Zn5S4Te (#160) / PET-MAD-S 1.6 (machine-learned potential) / formation enthalpy: -0.89 eV per atom
Cu4S3O (I-42m) / DFT-PBEsol / formation enthalpy: -0.22 eV per atom